Computed values

PFO* → PO* + F* on Co(0001) by harmonic transition-state theory on RPBE//rev-vdW-DF2 → log10 of the forward rate coefficient in s⁻¹ at 200 °C 5.9, log10 of the forward rate coefficient in s⁻¹ at 300 °C 7.3, log10 of the forward rate coefficient in s⁻¹ at 400 °C 8.2, log10 of the site-normalized backward rate constant in s⁻¹ at unit coverages, 300 °C 6.4
hexagonal gallium mononitride, potassium substitutional on gallium, charge 0, spin 1, about Cs symmetry, nucleus: Ga with 4 N at 1.94 to 2.00 Å, 4.95 Å from the atom with the most spin by PBEsol on HSE06 geometries (remark: the isotropic part lacks core polarization) → Fermi contact term for ⁶⁹Ga -4.65 MHz, anisotropic part (A∥ − a_iso)/2 of the ⁶⁹Ga hyperfine interaction -0.09 MHz
α-cristobalite SiO2(101) with 4.9 single silanols per nm², reaction Ga-O-H* + Zr(NMe2)4 → Ga-O-Zr(NMe2)3* + HNMe2 (next cycle's ligand exchange; following O-H* + GaMe3 → O-GaMe2* + CH4 and then O-GaMe2* + H2O → O-GaMe(OH)* + CH4 and then O-GaMe(OH)* + H2O → O-Ga(OH)2* + CH4; the grafted Ga is bonded to one O and one OH of the surface), 1.63 nm² cell by r²SCAN+rVV10 (remark: includes a rearrangement of the surface; the starting surface has a lower form) → change in zero-point energy upon adsorption, before any reaction 0.05 eV
a-Ta2O5 (4.7 OH/nm²), C atom (in C2H6AlO; bonded to 2 H, C and Al) of the adsorbed product of the step O-AlEt2* + H2O → O-AlEt(OH)* + C2H6 (earlier: AlEt3 monomer binds at O-H and loses Et as C2H6), 0.79 nm⁻² coverage by r²SCAN+rVV10 (remark: one small patch, and a learned potential made the glass; the surface is metastable, as it has a lower form; the product may have lower forms) → r(C-H) 1.10 Å, d(C–C) 1.53 Å, r(C-Al) 1.96 Å, z coordinate relative to the highest non-hydrogen atom of the slab without adsorbate 0.5 Å
the reaction Ir(CH2CHCHCH2)(Cp)* → Ir(CH2CHCCH2)(Cp)* + H* on Ir(211) precovered with 7.7 NH per nm², 1.82 nm² cell by harmonic transition-state theory on r²SCAN+rVV10//rev-vdW-DF2 (remark: the same calculation in rev-vdW-DF2 missed its lab check on clean surfaces' barriers; the barrier may be too high, as the path starts above the reactants' lowest state; any barrier to entering the layer is left out; may be too fast, as any rise to the separated fragments isn't counted) → decadic logarithm of the reactive sticking coefficient at 300 °C in the absence of blocking by the layer 0.0
bare Ni(111), ordered monolayer of C6H6O (R-OH → RO* + ½ H2, R = phenyl), 3.85 molecules per nm², 2 per cell by r²SCAN+rVV10 on rev-vdW-DF2 geometries (remark: this kind of calculation missed its lab check; such changes were mostly too negative; a ring has leant over, and binds through its carbons) → WF shift vs. uncoated substrate -1.25 eV
antipolar orthorhombic (Pbca) ZrO2 with Ce on 6.25% of the cation sites, clamped to the polar phase's (001) plane at +2% biaxial strain, in its own lowest orientation, one quasi-random Zr30Ce2O64 cell by HSE06 on r²SCAN+rVV10 geometries (remark: not checked against measurements) → calculated band gap (counting any defect levels) 4.02 eV
hydroxylated (001) face of monoclinic-phase HfO2 bearing 7.6 bridging OH groups per square nanometer, C atom (in C8H26N4Zr; bonded to 3 H and N; one of 8 alike) of reacted Zr(NMe2)4 (turned into C8H26N4Zr (with H2 from the slab, on O)), 0.95 nm⁻² coverage by r²SCAN on r²SCAN+rVV10 geometries (remark: other products may be lower) → ground-state QTAIM charge of C 0.34 e, Bader charge on core-ionised C, counting the hole's positive charge -0.79 e, number of electrons gained by the adsorbate on core-hole formation from Bader analysis, which overestimates the charge transfer 0.12, spread of initial-state C 1s binding-energy shifts over like sites (maximum minus minimum) 0.41 eV
the reaction AlH(iPr-amd)* → AlH* + iPr-amd* on Al/Cu-terminated η2-CuAl(001) (axes b < c < a), iPr-amd: N,N'-diisopropylacetamidinate by harmonic transition-state theory on RPBE//rev-vdW-DF2 (remark: the barrier may be far too high, as the path may not begin at the reactant's lowest pose) → log10 of the forward rate coefficient in s⁻¹ at 200 °C 5.9, log10 of the forward rate coefficient in s⁻¹ at 300 °C 7.4, log10 of the forward rate coefficient in s⁻¹ at 400 °C 8.5, log10 of the site-normalized backward rate constant in s⁻¹ at unit coverages, 300 °C 2.7
Ta(NMe2)5 adsorbed on clean Ti(0001), associative (non-dissociative) adsorption at 0.84 nm⁻² by r²SCAN+rVV10 (remark: partly dissociated, with a bond stretched by over 18%; may include a change of the slab's magnetic state; the slab's magnetism is unchecked; the slab's magnetism is probably much exaggerated; at best metastable, as a reacted form is lower in r2SCAN+rVV10) → shortest adsorbate–surface Ta–Ti distance 2.90 Å, shortest adsorbate–surface C–Ti distance 2.46 Å, shortest adsorbate–surface N–Ti distance 2.10 Å, shortest adsorbate–surface H–Ti distance 2.00 Å, largest change in tantalum-nitrogen bond length on adsorption 0.407 Å, largest change in carbon-hydrogen bond length on adsorption 0.109 Å
scandium trialuminide (Pm-3m, cubic), rhenium substitutional on scandium, chemical potentials bounded by the elemental phases or spontaneous vacancy formation, competing compounds not considered by optB86b-vdW on r²SCAN geometries (remark: not checked against measurements) → dissolution energy of Re from bulk Re (Al-rich) 0.72 eV, dissolution energy of Re from bulk Re (Sc-rich) 2.64 eV
bare Al(111), reaction NH3 → NH2* + H* (dissociative adsorption), 1.10 nm² cell by transition-state theory on r²SCAN+rVV10 (remark: this method missed its lab check on barriers) → log10(k/s⁻¹) from the adsorbed state at 300 °C 2.7, log10(k/s⁻¹) from the adsorbed state at 400 °C 4.2
amorphous InGaZnO4 with 6.9 OH per nm², band of the Si-H stretch of SiH2 bonded to N and O (the lower in wavenumber of 2 such; one mode per cell) at the reacting site before the step O-H* + O-SiH2(NHtBu)* → (O)2SiH2* + tBuNH2 (earlier: SiH2(NHtBu)2 binds at O-H and loses NHtBu as tBuNH2), 1.2 nm² cell by GGA-PBEsol (remark: not checked against measurements; one small patch, and a learned potential made the glass) → out-of-plane IR intensity per cell 23 km/mol
zinc-blende ZnS (F-43m), Be migration by the vacancy mechanism, path: the lowest for long-range travel, on Zn's site, paired with a vacancy of Zn, charge -2 by GGA-PBEsol (remark: not checked against measurements) → lowest eigenvalue of the saddle-point elastic dipole tensor relative to the orientation-averaged ground state (positive for lattice expansion) -0.9 eV, intermediate principal component of the activation elastic dipole, saddle point minus orientation-averaged ground state (positive if it expands the crystal) 1.5 eV, max. principal value of the migration dipole tensor, transition state minus orientational average of the ground state (> 0 for expansion) 4.9 eV
gaseous SnH2(iPr), name: dihydrido(isopropyl)tin by binary-encounter-Bethe (BEB) theory on G0W0 levels//ωB97X-D3(BJ) (remark: this method missed its lab check) → maximum total ionisation cross section by electron impact 14.4 Å²
reaction HI* → H* + I* on Ru(0001) precovered with 1.3 dmpd per nm², 1.59 nm² cell, dmpd: 2,4-dimethylpentadienyl by rev-vdW-DF2 (remark: this method missed its lab check on clean surfaces' barriers; the saddle is mainly another motion than the bond's breaking) → ETS − E(separately adsorbed products) 2.50 eV
hydroxylated α-Al2O3(0001), with 15.3 bridging OH per nm², Ti atom (bonded to 4 O, and to O of the surface) of intact adsorbed Ti(OMe)4, coverage 0.73 per nm² by r²SCAN+rVV10 → shortest Ti-O bond distance 1.83 Å, longest Ti-O bond distance 1.87 Å, Ti–O bond length to the surface 2.24 Å, z coordinate relative to the highest non-hydrogen atom of the slab without adsorbate 2.4 Å
V_O near the GeO2/Ge(110) interface, site in the amorphous GeO2 film, 4.4 Å off interface 1, CN = 2 (Ge) by HSE (remark: one site in one model; this method missed its lab check) → effective electron correlation energy, U_eff, of the defect in charge state +1 -1.24 eV
fluorinated rutile TiO2(110), with 5.2 terminal F and 5.2 bridging F per nm², etch step *TiF + *O + HF(g) + H2O(g) → *TiF-F + *O-H + H2O(g) (HF splitting its H-F bond over TiF and O, with H2O as the proton's relay), 1.15 nm² cell by HSE06-D3(BJ)//r²SCAN+rVV10 (remark: not checked against measurements; a higher saddle may lie on the way; sensitive to the slab's thickness; the saddle covers only a later part of the step; the surface is metastable, as it has a lower form) → Ea from the adsorbed state 1.10 eV, energy of the TS referenced to the separated reactants 0.33 eV
a Si vacancy near the interface of SiO2 on Si(001) (model 2), 2.7 Å into the Si from interface 1 by TASK (remark: one site in one model; one charge is only metastable; includes a wider rearrangement of the stack; its rebonding leaves an atom further out short of a bond; the same calculation in HSE06 missed its lab check) → energy of the +2/+1 charge transition level above the valence-band maximum of silicon -0.47 eV
rock-salt lead monoselenide, gold interstitial by r²SCAN+rVV10 with HSE06 band edges + a hydrogenic model with r²SCAN's band mass (remark: a lower state may be missing; spin-orbit coupling matters here, and is left out; less sure for a partly filled d or f shell; this method missed its lab check) → E(0/+1) - E_VBM 0.72 eV, E_CBM - E(0/+1) 0.00 eV
amorphous oxide of In and Ga in the atomic ratio 1:2, O atom (bonded to 1 In and 2 Ga; 3.01 Å from the defect) at an O vacancy holding two H (charge +2; as one H on metal and a hydroxyl; the missing O was bonded to 2 In and 1 Ga; nearest metals Ga at 1.9 Å, In at 2.7 Å, Ga at 3.0 Å, Ga at 3.2 Å and In at 3.4 Å) by LAK on r²SCAN geometries (remark: such values missed their lab check; a learned potential made the glass) → ¹⁷O quadrupole coupling constant (C_Q) 4.78 MHz
wurtzite aluminium nitride (P6_3mc, hexagonal), interstitial nitrogen adjacent to a germanium substitutional on aluminum, charge -1, spin 1/2, about Cs symmetry, nucleus: N with 4 Al at 1.87 to 1.90 Å, 3.24 Å from the atom with the most spin by HSE (remark: this charge is never the stable one) → ¹⁴N isotropic hyperfine coupling constant 9.70 MHz, ¹⁴N anisotropic hyperfine constant b (A∥ = a + 2b) 1.13 MHz, ¹⁴N nuclear quadrupole coupling constant -0.17 MHz, ηQ 0.18, spin density integrated over the atom's Voronoi cell 0.028 electrons, l = 0 projected spin population in the atom's PAW sphere 0.003 electrons
a-SiO2/a-InGaZnO4 stack, Si atom (bonded to 4 O at 1.58 to 1.63 Å; 3.0 Å from the defect's centre; 2.9 Å into the amorphous SiO2 from the interface) at an O vacancy with added F (charge +1; 5.7 Å into the amorphous SiO2 from the interface) in a stack by HSE06 ΔSCF (remark: atoms' shifts narrowly missed their lab check; one small model of the interface; the frozen core made Si's shifts 12% too large in test molecules) → defect-induced shift in the Si 2p binding energy of the same atom 0.26 eV
4H-carborundum (P6_3mc, hexagonal), magnesium substitutional on silicon adjacent to a boron substitutional on carbon, on the quasi-cubic site of C and the quasi-cubic site of Si, net spin 1 μB at charge -2 and 0 μB at charge -3 by HSE (remark: the pair isn't bound at some charges; such values missed their lab check) → emission FWHM at 0 K for hole capture in charge state -3 0.40 eV
h-boron nitride, silicon substitutional on boron adjacent to a silicon substitutional on boron, at the measured lattice, charge +1, spin 1/2, about C1 symmetry, nucleus: Si with 4 N at 1.65 to 1.93 Å, part of the defect, 2.81 Å from the atom with the most spin by DD-PBE0 on HSE06 geometries → spin density integrated over the atom's Voronoi cell 0.005 electrons
β-phase ZrF4(-111), ligand transfer F* + SiBr4 → Br* + SiFBr3, which hands Br to a top Zr atom (originally bonded to 6 F), 1.80 nm² surface cell by ωB97M-V//r²SCAN+rVV10 (remark: not checked against measurements) → ΔE_ads before reaction (negative if bound) -0.54 eV, reaction energy ΔE = E(separated products) − E(separated reactants) -0.23 eV, E(adsorbed products) − E(separated reactants) -0.79 eV, product desorption energy 0.56 eV
germanium-I, substitutional gallium adjacent to substitutional carbon, using measured cell parameters, net charge -1 by r²SCAN (remark: such values missed their lab check; one k-point can split like atoms by about 0.3 eV) → mean initial-state Ge 2p binding energy shift of 3 atoms at 2.6 Å from the defect centre, relative to the pristine crystal 0.18 eV, mean initial-state Ge 2p binding energy shift of 3 atoms at 3.1 Å from the defect centre, relative to the pristine crystal -0.52 eV, mean initial-state Ge 2p binding energy shift of 5 atoms at 4.0 Å from the defect centre, relative to the pristine crystal -0.14 eV, mean initial-state Ge 2p binding energy shift of 2 atoms at 4.2 Å from the defect centre, relative to the pristine crystal -0.31 eV, mean initial-state Ge 2p binding energy shift of 3 atoms at 4.3 Å from the defect centre, relative to the pristine crystal -0.31 eV, mean initial-state Ge 2p binding energy shift of 3 atoms at 4.7 Å from the defect centre, relative to the pristine crystal -0.14 eV
gas-phase dissociative electron attachment e⁻ + Zr(NMe2)3(O2CH) → Zr(NMe2)2(O2CH)⁻ + NMe2 by r²SCAN-D4//ωB97X-D3(BJ) (remark: not checked against measurements) → thermodynamic threshold energy at 0 K 3.42 eV
reaction Mo(CH2CHCH2)Cp(CO)2* + H* → Mo(CH2CHCH2)(CO)2* + CpH* on Mo(321) by harmonic transition-state theory on RPBE//rev-vdW-DF2 (remark: the barrier may be far too high, as the path may not begin at the reactant's lowest pose; only an estimate, as no saddle converged) → log10 of the site-normalized backward rate constant in s⁻¹ at unit coverages, 300 °C -5.1
Si0.5Ge0.5(100)(2×1) with two H per dimer (one on each atom), etch step (*Ge)2(*SiH)Ge• + IF5(g) → (*Ge)2(*SiH)GeF + IF4(g) (the dangling bond taking F from IF5), 1.22 nm² surface cell by r²SCAN+rVV10 (remark: one random arrangement of the alloy) → Ge-F distance at the transition state (a bond that the reaction forms) 2.52 Å, scissile F–I bond length in the transition structure 1.92 Å
nickel monosilicide (Pnma, orthorhombic), free-standing 0.84 nm thick (001) film, 12-atomic-layer slab, both surfaces Si-terminated, unrelaxed spacing of 0.59 Å to the subsurface Ni layer, T = 300 K, transport along [100] by r²SCAN (remark: not checked against measurements; magnetic here, unlike the bulk, perhaps spuriously; another spin state competes) → ballistic conductance per unit width at E − EF = +0.1 eV 5.04 G₀/nm